Computed values

trigonal SrMoTeO₆ (P312, trigonal), on the lattice of SrMnTeO6 by GGA-PBEsol (remark: doubtful) => hole effective mass (harmonic mean over directions) 2.669 m0
beta-lead monoxide, -1.6% uniaxial strain along [001] by rev-vdW-DF2 => hole effective mass (harmonic mean over directions) 2.381 m0, strain energy 1.245 meV atom⁻¹, uniaxial stress (+ tensile, − compressive) -1.258 GPa
monoclinic IrSbP (P2₁/c, monoclinic), +1.6% biaxial strain in the (001) plane by GGA-PBEsol => hole effective mass (harmonic mean over directions) 0.356 m0, strain energy 10.68 meV atom⁻¹, avg. in-plane stress (+ = tension) 5.700 GPa
triclinic Al₄Se₄BrClI₂ (P1, triclinic) by rev-vdW-DF2 (remark: doubtful: it relaxed to a cell whose proportions differ from the given one's by over 8%) => hole effective mass (harmonic mean over directions) 0.660 m0
SrCaNI (P-3m1) by r²SCAN (remark: doubtful) => hole effective mass (harmonic mean over directions) 4.481 m0
zinc-blende InP (F-43m), +4.5% shear strain between [001] and [110] by r²SCAN => hole effective mass (harmonic mean over directions) 0.173 m0, strain energy 7.548 meV atom⁻¹, stress in shear 2.085 GPa; vs observed: unstrained InP (F-43m): hole mass 0.4 m_e (298 K)
trigonal bismuth(III) telluride (P3̄m1, trigonal) by DFT-LDA => hole effective mass (harmonic mean over directions) 0.428 m0; vs observed: Bi2Te3 (R-3m): hole mass 0.2 m_e (300 K)
trigonal Zn₂In₂S₂Se₃ (P3̄m1, trigonal) by SCAN+rVV10 => hole effective mass (harmonic mean over directions) 0.989 m0